Computed values

| Compound | Space group | Case | Functional | Remark | Result | observed |
|---|---|---|---|---|---|---|
| WZ GaAs | - | in the AlAs lattice | HSE06 | - | calculated band gap 1.08 eV | unstrained GaAs (zincblende, F-43m): band gap = 1.5 eV |
| Ge1 Pd2 Si1 | C222 | - | BLYP | - | density of states within about 0.2 eV of the Fermi level 0.371 states/eV per atom; mean Fermi velocity 5.657 10⁵ m/s | - |
| CdZnO2 | P-4m2 | - | LDA | - | density 6.621 g/cm³; mean distance to the nearest neighbour 2.023 Å; lattice constant a 3.304 Å; lattice constant c 9.638 Å; mean distance from the Cd site to its 4 nearest neighbours 2.150 Å | - |
| C2 Mo1 Zr1 | R-3m | -3.6% [0001] uniaxial strain, lateral dimensions fixed | PBE | - | density of states within about 0.2 eV of the Fermi level 0.345 states/eV per atom; mean Fermi velocity 4.851 10⁵ m/s; energy relative to the unstrained cell 25.62 meV/atom; uniaxial stress, positive in tension -19.89 GPa | - |
| Cd1 Ge1 Mg1 O6 Sn1 | R3 | (0001) biaxial strain, ε = +3% | r2SCAN | - | strain normal to the (0001) plane -2.344 % | - |
| Ge1 N8 Si5 | Cc | -0.8% [100] uniaxial strain | GFN1-xTB (tight binding) | - | calculated smallest direct gap 4.157 eV | - |
| Al1 O3 Sc1 | Cm | - | r2SCAN+rVV10 | - | mean electron effective mass 2.15 m_e | - |
| N2 Ta1 V1 | P-6 | - | PBE | - | volume 10.5 Å³/atom | - |
| Cr2 Pt1 Se2 Te4 | P3m1 | - | rev-vdW-DF2 | - | density of states within about 0.2 eV of the Fermi level 0.428 states/eV per atom; spin polarisation near the Fermi level 41.30 %; largest spin moment on one atom 2.809 μB | - |
| B2 HfCo | Pm-3m | - | r2SCAN | - | net magnetic moment 0.49 μB/atom | - |
| IrAu | Pm-3m | - | rSCAN | - | volume 16.0 Å³/atom | - |
| AgFeC2O6 | R-3 | - | r2SCAN | not the ground state | largest spin moment on one atom 3.974 μB | - |
| brannerite-type ZnV2O6 | C2/m | -2.4% [010] uniaxial strain | PBEsol | doubtful: the cell isn't fully relaxed | hole mass (harmonic mean over directions) 1.248 m_e; energy relative to the unstrained cell 2.881 meV/atom; uniaxial stress, positive in tension -3.495 GPa | - |
| Fe5 Pt3 | Im-3m | - | SCAN | - | net magnetic moment 2.11 μB/atom | - |
| As3 Ga2 Sb1 | Imm2 | - | PET-MAD-S 1.6 (machine-learned potential) | - | bulk modulus 43 GPa | - |
| B2 NiAl | Pm-3m | - | PET-OMat-S (machine-learned potential) | - | bulk modulus 158 GPa | bulk modulus = 166 GPa |